Simulation summary

Formula	Symmetry	Method	Calculated E_g [eV]
Ca₃Sc₂HfO₉	P3̄m1	PBEsol	0.00
Fe₃Pt₂	P3̄m1	mBEEF	0.00